Formula; Symmetry; System; Theory; Remark; Result
Ge3Si4C3; Cm; at 4 GPa; r2SCAN; doubtful: the k-mesh, or the interpolation on it, may be too coarse; average DOS within approximately ±0.2 eV of the Fermi level 0.085 states/eV per atom
Al3GeN; Pm-3m; at a pressure of 12 GPa; r2SCAN; -; average DOS within approximately ±0.2 eV of the Fermi level 0.273 states/eV per atom
TaRh2Al5; Cm; -; r2SCAN; -; average DOS within approximately ±0.2 eV of the Fermi level 0.306 states/eV per atom
CrNi6Ge; P4/mmm; -; PBEsol+SOC; -; "average DOS within approximately ±0.2 eV of the Fermi level 0.945 states/eV per atom; largest local spin magnetic moment μ_spin 1.708 μB; largest absolute orbital contribution to an atom's magnetic moment 0.008 μB"
CoSn2; I4/mcm; -1.5% uniaxial strain along [001]; PBEsol; -; "average DOS within approximately ±0.2 eV of the Fermi level 0.468 states/eV per atom; E_strained − E_unstrained 2.281 meV/atom; applied uniaxial stress (σ > 0 for tension) -2.944 GPa"
UPt2Ge2; P4/nmm; -; r2SCAN; -; "average DOS within approximately ±0.2 eV of the Fermi level 0.697 states/eV per atom; spin polarization around the Fermi energy 28.35 %; largest local spin magnetic moment μ_spin 2.302 μB"
AlB2-type hafnium diboride; -; -; TPSS; -; average DOS within approximately ±0.2 eV of the Fermi level 0.103 states/eV per atom
vanadium(IV) telluride; R3m; -; rev-vdW-DF2; -; "average DOS within approximately ±0.2 eV of the Fermi level 0.491 states/eV per atom; avg. Fermi velocity v_F 2.422 10⁵ m/s; spin polarization around the Fermi energy -48.43 %; largest local spin magnetic moment μ_spin 0.845 μB"
MgScIr4; F-43m; -; OFR2; -; average DOS within approximately ±0.2 eV of the Fermi level 0.873 states/eV per atom
VPSe; Immm; -; PBEsol; -; "average DOS within approximately ±0.2 eV of the Fermi level 0.786 states/eV per atom; spin polarization around the Fermi energy 14.72 %; largest local spin magnetic moment μ_spin 0.299 μB"
FeCo3Au3; Cm; -; PBEsol; -; "average DOS within approximately ±0.2 eV of the Fermi level 0.834 states/eV per atom; spin polarization around the Fermi energy -60.69 %; largest local spin magnetic moment μ_spin 2.736 μB"
Sr2Ni2GeSi; P4mm; -; vdW-DF2; -; average DOS within approximately ±0.2 eV of the Fermi level 0.635 states/eV per atom
Ni5GaAs; P4/mmm; -; HSE06; -; average DOS within approximately ±0.2 eV of the Fermi level 0.104 states/eV per atom
cubic Laves phase NbCo2; -; uniaxial [111] strain of -2.4%; PBEsol; -; "average DOS within approximately ±0.2 eV of the Fermi level 1.556 states/eV per atom; E_strained − E_unstrained 8.954 meV/atom; applied uniaxial stress (σ > 0 for tension) -9.757 GPa"
Rh3Co; P63/mmc; -; r2SCAN; -; "average DOS within approximately ±0.2 eV of the Fermi level 0.825 states/eV per atom; spin polarization around the Fermi energy -15.47 %; largest local spin magnetic moment μ_spin 2.233 μB"
MoSn2S2Se4; C2/m; -; LDA; -; "average DOS within approximately ±0.2 eV of the Fermi level 0.523 states/eV per atom; largest local spin magnetic moment μ_spin 0.620 μB"